Simulation summary

Q: What does r²SCAN give for Ni20CsN4 (No. 65)?
A: The enthalpy of formation is 0.05 eV/atom.

Task: estimate the r²SCAN result for a wurtzite-derived Mg2SbN3(1 0 0) slab (No. 36).
Answer: E_vac − E_VBM 5.06 eV

Task: estimate the r²SCAN result for BeAs2O6 (No. 5).
Answer: ρ_calc 3.88 g/cm3, ΔE vs. competing phases -4 meV per atom and E_coh per atom 4.59 eV/atom

Q: What does GGA-PBEsol give for Ta7ThLa7SiO32 (No. 1)?
A: The enthalpy of formation is -3.28 eV/atom.

Q: What does r2SCANh give for Sr16Ca7TiGeW7O48 (No. 1)?
A: The average volume per atom is 13.7 A^3/atom.

Task: estimate the r²SCAN result for the (211) surface of Ca4Ir7As6 (Im-3m).
Answer: electron work function 3.47 eV

Q: What does r²SCAN give for a ZnNi2Fe(1 0 0) slab (No. 139)?
A: The surface energy is 2.22 J/m2.

Task: estimate the r2SCAN+U result for Ti15Gd15NaPO48 (No. 1).
Answer: modulus of elasticity in shear 74 GPa and Young's modulus E 193 GPa

Task: estimate the r²SCAN result for Cu6Al19Se32 (Cm).
Answer: enthalpy of formation -0.88 eV/atom

Q: What does r²SCAN give for CoMn3V2Ti2 (No. 166)?
A: The modulus of elasticity in shear is 73 GPa and the Young's modulus E is 174 GPa.

Q: What does r²SCAN give for Ti35N36 (No. 162)?
A: The modulus of elasticity in shear is 201 GPa and the Young's modulus E is 490 GPa.

Q: What does r²SCAN give for a Ta4Ir4Sr7KO24(1 0 0) slab (No. 81)?
A: The surface energy is 1.36 J/m2.